[HSE06] vacancy on the Ga site near the interface of SiO2 and GaN (1-100), GaN side of interface 1, depth 6.3 Å, 4 N first neighbours (remark: one site in one model; a metastable level; the defect moves or rebonds away from this site; a broken-symmetry spin state; this method missed its lab check): transition level above valence band of GaN (+2/+1) = 0.97 eV, transition level below conduction band of GaN (+2/+1) = 2.24 eV, transition level above valence band of amorphous SiO2 (+2/+1) = 1.86 eV, transition level below conduction band of amorphous SiO2 (+2/+1) = 5.61 eV
[TASK] N vacancy with added F near the interface of Si3N4 on the polar faces of GaN, 1.4 Å into the GaN from its (0001) gallium-face interface with Si3N4 (interface 1) (remark: one site in one model; a metastable level in HSE06; the same calculation in HSE06 missed its lab check): transition level above valence band of GaN (+2/+1) = 2.72 eV, transition level above valence band of GaN (+1/0) = 1.96 eV